Simulation summary

Within r2SCAN+U, K2CrCl3F (Immm) is found to have a net moment of 0.00 μB/atom.
Within r2SCAN+U+rVV10, IrVI6 (P-31m) is found to have a net moment of 0.00 μB/atom.
Sc8FeGa3 (P6_3mc) was studied in r2SCAN meta-GGA, where its net moment equals 0.04 μB/atom.
FrCo5Se8 (C2/m) was studied in r2SCAN meta-GGA, where its net moment equals 0.00 μB/atom.